When the niobium–gallium complex (Nb$_{Sn}$–Ga$_{Sn}$) in rutile SnO$_{2}$ (P4$_{2}$/mnm) (charge +1, spin 1/2, about Cs symmetry, nucleus: Sn with 6 O at 2.06 to 2.07 Å, 4.67 Å from the atom with the most spin) is calculated with HSE (remark: the isotropic part lacks core polarization), the a$_{iso}$(¹¹⁹Sn) is 13.0 MHz and the anisotropic ¹¹⁹Sn hyperfine coupling constant b (A∥ = a + 2b) is 0.37 MHz.